Computed values

crystal  symmetry  case  functional  remark  result
Zn5S3Te2  R3m, rhombohedral  P replacing S (P_S) (site 3 of 3), substituted fraction x = 1/12  DFT-LDA  doubtful  total spin moment per cell 0.000 μB; max. atomic spin moment ms 0.000 μB
A15 Mo3Sn  Pm-3n  Na substituting for Sn, 1 in 8  hybrid DFT (HSE06)  -  energy of substitution 3.6 eV
Pt5Sn(100) surface  C2/m, monoclinic  thickness t = 16.7 Å  DFT (r2SCAN)  -  average DOS within approximately ±0.2 eV of the Fermi level 0.898 states/eV per atom
Hf5S8Se2  C2/m, monoclinic  -  r2SCAN+D3(BJ)  -  heat of formation -1.8 eV atom⁻¹
Sc6C2Bi3  I4/mmm  -  r2SCAN+SOC  -  average DOS within approximately ±0.4 eV of the Fermi level 0.347 states/eV per atom
Cu3Au-type CrPt3  -  Cu replacing Cr (Cu_Cr), substituted fraction x = 1/8  SevenNet-l3i5 (machine-learned potential)  -  energy of substitution 0.4 eV
Fe2O3  R-3c, rhombohedral  Br replacing O (Br_O), substituted fraction x = 1/24  DFT (PBEsol)  doubtful: the cells may be in different spin or electronic states, so their differences needn't come from the stated change  total spin moment per cell 15 μB
BaMg2Ga6  Immm, orthorhombic  Sr replacing Ba (Sr_Ba), substituted fraction x = 1/4  DFT (r2SCAN)  -  energy of substitution 0.1 eV